Computed values

| crystal | symmetry | theory | result |
|---|---|---|---|
| ordered Ba0.5Sr0.5Te0.5Se0.5 | R3m, rhombohedral | r²SCAN+rVV10 and r²SCAN | elastic constant (C11) 66.8 GPa; elastic constant (C12) 20.2 GPa; elastic constant (C13) 27.9 GPa; elastic constant (C33) 60.7 GPa; elastic constant (C44) 32.1 GPa; elastic constant (C14) 10.8 GPa |
| HgZnS2 | Cm | r²SCAN | elastic constant (C44) 29.2 GPa; elastic constant (C55) 24.2 GPa; elastic constant (C66) 16.8 GPa; elastic constant (C15) 2.3 GPa; elastic constant (C25) 7.1 GPa; elastic constant (C35) -10.8 GPa |
| AgCdInS3 | Cm, monoclinic | r²SCAN+rVV10 and r²SCAN | elastic constant (C44) 17.3 GPa; elastic constant (C55) 15.1 GPa; elastic constant (C66) 9.2 GPa; elastic constant (C15) -2.1 GPa; elastic constant (C25) -5.4 GPa; elastic constant (C35) 6.9 GPa |
| Ba2OS | Pmn21, orthorhombic | r²SCAN+rVV10 and r²SCAN | elastic constant (C44) 19.3 GPa; elastic constant (C55) 18.4 GPa; elastic constant (C66) 29.2 GPa |